Computed values

Within r2SCAN, a neutral Ni vacancy (next to 4 Fe, 4 Ni and 4 Pt) in Fe4Pt3Ni5 (P4/mmm) (48-atom cell, from the pure elements) is found to have a formation enthalpy of 1.51 eV. A neutral La vacancy (3-fold site) in La5Ir2Sb (Fmmm) (32-atom cell, from the pure elements) was studied in r2SCAN, where its formation enthalpy equals 1.68 eV. Within HSE06, a neutral zinc antisite on the selenium site (site 1 of 2) in Cd5ZnS4Se2 (P3m1) (36-site supercell, all Δμ = 0 relative to the elemental phases) (remark: doubtful: it includes the strain energy of another functional's geometry) is found to have a formation enthalpy of 3.83 eV. A neutral palladium vacancy (site 4 of 5) in chromium palladium telluride (CrPd14Te) (P4/mmm) (32-site supercell, all Δμ = 0 relative to the elemental phases) was studied in HSE06 (remark: doubtful: it includes the strain energy of another functional's geometry), where its formation enthalpy equals 0.60 eV. A neutral Na vacancy (site 3 of 4) in Na4CoO4 (P-1) (36-atom cell, from the pure elements) was studied in HSE06 (remark: not the ground state; doubtful: it includes the strain energy of another functional's geometry), where its formation enthalpy equals 3.92 eV. A neutral gallium vacancy (site 3 of 3) in Ga3Al4P4As3 (R3m) (42-site supercell, all Δμ = 0 relative to the elemental phases) was studied in r2SCAN (remark: doubtful), where its formation enthalpy equals 4.04 eV. A neutral Se vacancy (site 3 of 4) in Hf3PtSe8 (C2/m) (36-atom cell, from the pure elements) was studied in MACE-MPA-0+D3(BJ) (machine-learned potential), where its formation enthalpy equals 2.28 eV. Within r²SCAN+SOC, a neutral niobium vacancy (site 2 of 2) in Ti2Nb3CN4 (P-6m2) (40-site supercell, all Δμ = 0 relative to the elemental phases) (remark: doubtful: it includes the strain energy of another functional's geometry) is found to have a formation enthalpy of 3.62 eV.